First-principles data

Hf2Ni2Zn3 (C2/m, No. 12) / PET-OMat-S (machine-learned potential) / isotropic shear modulus μ (Hill approximation): 52.16 GPa / E_VRH: 137.0 GPa / Poisson's ratio ν_H in the Hill approximation: 0.314 / longitudinal sound speed in the polycrystalline material: 4.296 km/s / transverse acoustic velocity v_T in polycrystalline form: 2.239 km/s / elastic Debye temperature θ_D: 300.5 K